DFT results

Within r2SCAN+rVV10, the reaction Hf(NEtMe)4 → Hf(NEtMe)3* + NEtMe* (dissociative adsorption) on bare Ge(100), with buckled dimers (p(2×2)) (1.28 nm² cell) is found to have a length of the new Hf-Ge bond in the product of 2.78 Å and a length of the new N-Ge bond in the product of 1.88 Å.